{"compound": "Pd2Al3", "space_group": "P-3m1, no. 164", "system": "freestanding 3-nm-thick (10-10)-oriented thin film, 25 atomic layers, both faces Al-terminated, 300 K, current along [1-210], by projection on atomic spheres", "method": "r2SCAN meta-GGA", "share of the ballistic conductance carried by surface states (over 75% of their weight within 5 Å of the surface) [%]": 0.0}
{"compound": "Ta2N (ditantalum nitride)", "space_group": "P-3m1, no. 164", "system": "freestanding 2.94-nm-thick (0001)-oriented thin film, 18 atomic layers, both faces Ta-terminated and cut 1.26 Å above the next N layer, 300 K, current along [11-20], by projection on atomic spheres", "method": "r2SCAN meta-GGA", "share of the ballistic conductance carried by surface states (over 75% of their weight within 5 Å of the surface) [%]": 1}